Q: What does PBE give for CaAl2ZrO6 (P4/mmm)?
A: The average volume per atom is 10.0 A^3/atom.

Q: What does AM05 give for Ag3AsO3 (R3c) (+2% biaxial strain in (0001), no Poisson relaxation)?
A: The computed direct band gap is 2.222 eV.

Q: What does r2SCAN give for Zn4InScO7 (P6_3/mmc) (+3% biaxial strain in (0001), no Poisson relaxation)?
A: The energy relative to the unstrained structure is 24.12 meV atom⁻¹ and the mean in-plane stress (negative in compression) is 9.821 GPa.

Task: estimate the EAM (force field) result for TaW2Mo2 (C2/m) ((001) in-plane biaxial strain of +1.6%).
Answer: energy relative to the unstrained structure 11.68 meV atom⁻¹ and mean in-plane stress (negative in compression) 7.165 GPa